Calculations on the (010) α-PbF2 surface (5.8 Å thick film) with DFT-PBEsol yield an avg. NN distance r_NN of 2.365 Å, a z_max − z_min of the slab's atomic positions of 3.876 Å and a shortest interatomic distance of 2.291 Å. Calculations on the (010) W2Nb surface (Cmmm, no. 65) (9.1 Å thick film) with DFT-PBE yield an avg. NN distance r_NN of 2.724 Å, a z_max − z_min of the slab's atomic positions of 6.871 Å and a shortest interatomic distance of 2.674 Å. Calculations on a (111) film of Sn (about 8 Å thick, with Ag for the outermost Sn) with DFT-PBEsol yield an avg. NN distance r_NN of 2.863 Å, a thickness excluding van der Waals radii of 4.228 Å and a distance from a substituent to the closest unsubstituted atom of the slab of 2.863 Å. With DFT-PBE, we obtain for a (10-10)-oriented film of TaN (~8 Å thick, outermost Ta replaced by V) an avg. NN distance r_NN of 2.050 Å, a thickness excluding van der Waals radii of 5.290 Å and a distance from a substituent to the closest unsubstituted atom of the slab of 1.977 Å. Calculations on a (11-20)-oriented film of MgCaSi (ca. 9 Å thick, in the ordered crystal's own setting, outermost Mg sites occupied by Ag) with DFT-PBEsol yield an avg. NN distance r_NN of 2.698 Å, a thickness excluding van der Waals radii of 6.772 Å and a distance from a substituent to the closest unsubstituted atom of the slab of 2.499 Å. With DFT-PBE, we obtain for the (010) surface of TaNbAsP (Imm2) (5.2 Å film) an avg. NN distance r_NN of 2.507 Å, a z_max − z_min of the slab's atomic positions of 3.593 Å and a shortest interatomic distance of 2.450 Å. With DFT-PBEsol, we obtain for the (001) surface of BaPtAs (P213) (6.7 Å film) an avg. NN distance r_NN of 2.655 Å, a z_max − z_min of the slab's atomic positions of 5.955 Å and a shortest interatomic distance of 2.391 Å. Calculations on the (110) BaGe5 surface (Imma, no. 74) (8.4 Å thick film) with DFT-PBEsol yield an avg. NN distance r_NN of 2.685 Å, a z_max − z_min of the slab's atomic positions of 8.390 Å and a shortest interatomic distance of 2.475 Å.